DFT results

* AgZn2InS4 (I-42m, No. 121), (102)-oriented surface: r2SCAN meta-GGA ionization energy 5.9 eV
* AuInO2 (R-3m), (01-12) surface: r2SCAN meta-GGA ionization energy 5.2 eV
* Sr3Sn2Se7 (P21/c, No. 14), (100)-oriented surface: r²SCAN+rVV10 ionization energy 5.6 eV
* AgGaTe2 (P-4m2, No. 115), (112)-oriented surface: r²SCAN+rVV10 ionization energy 5.2 eV
* half-Heusler LiMgBi (F-43m), (110) surface: r2SCAN meta-GGA ionization energy 4.4 eV
* orthorhombic YAlO3, (121)-oriented surface: r²SCAN+rVV10 ionization energy 6.7 eV
* NaTlNiF6 (P-31c, No. 163), (0001)-oriented surface: r2SCAN meta-GGA ionization energy 6.2 eV
* GePN3 (Cc, No. 9), (010)-oriented surface: r2SCAN meta-GGA ionization energy 5.3 eV
* TiCoBi (F-43m, No. 216), (110)-oriented surface, without spin polarization: r²SCAN+rVV10 ionization energy 4.4 eV
* Ag2CdIn2S5 (I-42d, No. 122), (110)-oriented surface: r2SCAN meta-GGA ionization energy 6.1 eV
* K2SiAs2 (Ibam, No. 72), (010)-oriented surface: r2SCAN meta-GGA ionization energy 2.7 eV
* ordered CdTe0.5S0.5 (Pna21, No. 33), (110)-oriented surface: r²SCAN+rVV10 ionization energy 5.9 eV